rev-vdW-DF2 run on CH2C(CH)NC(CH3)NC(CH2)CH2 adsorbed on Ni-terminated δ-Ni2Si(100) (axes b < a < c) finished: shortest bond from adsorbate C to surface Ni = 1.90 Å, shortest bond from adsorbate N to surface Si = 1.84 Å, shortest bond from adsorbate N to surface Ni = 1.93 Å, longest C-C bond length within the adsorbate = 1.50 Å, longest C-N bond length within the adsorbate = 1.44 Å
r²SCAN+rVV10 run on Si(110), with one H on each top Si atom, after adsorbing 3.2 HF per nm², 1.25 nm² cell (remark: a rebuilt layer, which a real surface needn't reach) finished: mean Bader charge before the modification (lifted surface Si bonded to 3 F of the added atoms) = 0.67 e, mean Bader charge after the modification (lifted surface Si bonded to 3 F of the added atoms) = 2.10 e, mean length of the intact back bonds to Si before the modification (lifted surface Si bonded to 3 F of the added atoms) = 2.344 Å, mean length of the intact back bonds to Si after the modification (lifted surface Si bonded to 3 F of the added atoms) = 2.328 Å
LC-ωPBE-D3(BJ)/SMD//B3LYP-D4 run on HF2⁻-induced Ge–Ge cleavage of Ge(GeH3)2(OH)-GeH3 in water (cluster model for Ge), 3 additional explicit water molecules, 1 M etchant, direct pathway without adduct formation (remark: this method missed its lab check; ωB97M-V's barriers for Ge and SiGe are far above those from measured etch rates) finished: Gibbs energy barrier at 25 °C (largest rise from the reactants or any minimum reached first) = 147.3 kJ/mol, log10 of the Eyring rate per bond in s⁻¹ (25 °C, 1 mol/L of etchant) = -13.0
B3LYP-D4/C-PCM with no outer waters run on [Y(OH)3(H2O)4](aq), capped octahedral, singlet finished: highest harmonic wavenumber = 3839 cm-1